Calculated properties

* trigonal Co$_{2}$FeSi$_{6}$ [P$\bar{3}$m1]: r2SCAN meta-GGA rigidity modulus 65 GPa, Young modulus 173 GPa
* triclinic TaHf$_{3}$AgCaBa$_{2}$O$_{12}$ [P1]: r2SCAN meta-GGA bulk modulus 156 GPa
* rhombohedral Ga$_{3}$SiAs$_{3}$ [R3], temperature: 300, bands: hse06, carriers: electrons, doping: 18: AMSET (r²SCAN's bands fitted to HSE06's, without spin-orbit coupling) n-type Seebeck coefficient S (n = 10¹⁸ cm⁻³, T = 300 K, AMSET) -430 uV/K, maximum n-type power factor at 300 K (AMSET) 106.9 μW/(cm K²), n-type PF_max at 300 K (AMSET, best axis) 115.9 μW/(cm K²), AMSET n-type PF_best/PF_worst at 300 K and the optimal doping for the best axis 1.3, ZT at optimal n-type doping (T = 300 K, assumed κ$_{L}$) 1.44
* monoclinic PtCo$_{2}$Cs$_{2}$Te$_{6}$ [P2$_{1}$/c]: r2SCAN meta-GGA volume 32.3 Å³ per atom
* NaBeP [P4/nmm], (001) surface: r2SCAN meta-GGA surface energy σ 0.27 J/m²
* cubic ReMoO$_{6}$ (311) [Fm$\bar{3}$m]: r²SCAN+U surface energy σ 0.69 J/m²
* cubic Tc$_{2}$WNb (331) [Fm$\bar{3}$m]: r2SCAN meta-GGA work function 4.23 eV
* anatase-type ZrO2 [I41/amd]: r2SCAN meta-GGA mass per unit volume 4.75 g cm⁻³, energy above the lowest-energy combination of other phases 48 meV atom⁻¹, E$_{coh}$ 7.48 eV/atom [observed: ZrO2 (phase not stated): density 6.1 g/cm³ (structural zirconia ceramic), cohesive energy 7.573 eV per atom (heats of formation)]
* cubic SnIrZrLi [F$\bar{4}$3m]: r²SCAN+rVV10 mass per unit volume 10.18 g cm⁻³, energy above the lowest-energy combination of other phases -125 meV atom⁻¹, E$_{coh}$ 5.52 eV/atom
* monoclinic V$_{2}$Li$_{7}$O$_{6}$F$_{3}$ [C2/m]: r²SCAN+U volume 8.4 Å³ per atom
* zincblende beryllium polonide [F$\bar{4}$3m]: r²SCAN+rVV10 bulk modulus 52 GPa
* monoclinic ZnCdSbAs [P2$_{1}$/c]: HSE06 hybrid DFT calculated E$_{g}$ (direct) 0.85 eV
* trigonal Ag$_{3}$Cs$_{7}$ [P$\bar{3}$m1]: DFT (PBEsol) total magnetic moment per atom 0.00 μB/atom
* Ti4Ge2N7 [R-3m]: r²SCAN+rVV10 width of the transparency window above the lowest plasmon 0.01 eV, bandwidth of hyperbolic dispersion 0.54 eV, CIELAB chroma C*$_{ab}$ 17, CIE 1976 lightness (L*) 43, color coordinate a* 8, colour coordinate b* -15
* orthorhombic Cu$_{3}$GeTa$_{2}$NbO$_{11}$ [C222$_{1}$]: r²SCAN+U bulk modulus 202 GPa
* hexagonal TaHgS$_{2}$ [P6$_{3}$/mmc]: rev-vdW-DF2 E$_{f}$ -0.84 eV/atom
* orthorhombic TaCa$_{2}$N$_{3}$ [Cmc2$_{1}$]: r2SCAN meta-GGA mass per unit volume 5.18 g cm⁻³, energy above the lowest-energy combination of other phases -137 meV atom⁻¹, E$_{coh}$ 5.89 eV/atom
* ReMn2B [Cmcm], (130) surface: r2SCAN meta-GGA work function 4.83 eV
* columbite-type nickel(II) metavanadate, double counting: following, bands: r2scan, kelvin: 600, wavelength: 633: r²SCAN+DMFT at 600 K with no U on the anions E$_{g}$ (paramagnetic, DMFT optics) 2.4 eV, reflectivity at 633 nm (DMFT) 25 %, DMFT-calculated linear absorption coefficient for 633 nm light 0.0 per μm, photon energy at α = 5 × 10⁴ cm⁻¹ for an insulator in DMFT 2.4 eV, DMFT solar absorptance of a 200 nm film 21 %
* rhombohedral Sn$_{2}$CuBiSe$_{4}$ [R3m]: r2SCAN meta-GGA mass per unit volume 6.60 g cm⁻³, energy above the lowest-energy combination of other phases 56 meV atom⁻¹, E$_{coh}$ 3.20 eV/atom
* trigonal Sc$_{2}$NF$_{2}$ [P$\bar{3}$m1]: r2SCAN meta-GGA total magnetic moment per atom 0.00 μB/atom
* orthorhombic strontium metaborate [Pccn]: HSE06 hybrid DFT calculated E$_{g}$ (direct) 7.38 eV
* Sc2PtB3C3Bi [R3]: r2SCAN meta-GGA rigidity modulus 63 GPa, Young modulus 160 GPa
* monoclinic CdCu$_{2}$GeTe$_{2}$Se$_{2}$ [C2]: an independent-particle absorption spectrum (r²SCAN, shifted to HSE06's gap) calculated offset of the absorption edge above E$_{g}$ 0.08 eV, birefringence (λ = 589 nm) 0.547, RI at 589 nm 3.77